1. Ru7In3 (C2/m): PBEsol K0 221 GPa
2. CrPt2Ag (P4/mmm): LDA density of electronic states g(E) within roughly 0.4 eV on either side of the Fermi level 0.747 states/eV per atom, max. atomic spin moment ms 1.999 μB
3. Co5Y2P2 (P4/mmm), ε_biax = +3% in the (001) plane, all other strains zero: SevenNet-0 (machine-learned potential) energy relative to the unstrained structure 1.275 meV atom⁻¹, average in-plane stress (tensile positive) 1.501 GPa
4. MnCuNaSe2 (Cm), (001) biaxial strain, ε = +1.6%: N12 max. atomic spin moment ms 3.954 μB
5. PtZrHfS6 (P3m1), constrained to the HfTiPtS6 lattice: HSE06+D3(BJ) calculated lowest direct band-gap energy E_dir 2.020 eV
6. C5RuSe5 (C2/c): LDA orientationally averaged effective hole mass (harmonic average) 1.079 m_0
7. WHf6Si (Pm-3): BEEF-vdW E_form 0.00 eV per atom
8. ZrAu3NaTe4 (P-42m): HSE06 calculated lowest direct band-gap energy E_dir 1.385 eV, orientationally averaged effective hole mass (harmonic average) 0.517 m_0
9. SnCdPb2Te4 (R-3m): PBEsol elastic constant C44 25.10 GPa, Poisson's ratio from the Hill-averaged bulk and shear moduli 0.316, longitudinal sound velocity vl (polycrystalline) 3.125 km/s, speed of sound (shear waves, polycrystal) 1.622 km/s, Debye temperature derived from elastic moduli 171.8 K
10. Li8Se3SO16 (P2): r2SCAN median optical transition energy E_med 11.03 eV
11. AlPtCoTi (P4222): PBEsol+DMFT largest persistent d-electron local moment in the paramagnet 0.480 μB, largest instantaneous d-electron local moment 1.598 μB, m*/m_band 1.525
12. VMoCr2N4 (P-6m2), (0001) biaxial strain, ε = -1.5%: r2SCAN cell length a 2.722 angstrom, lattice parameter c 10.58 angstrom, density 7.506 g/cm3, nearest-neighbor distance averaged over all atoms 2.042 angstrom, distance from molybdenum to the closest atom in its first coordination shell 2.113 angstrom, first-shell Mo bond distance (max.) 2.113 angstrom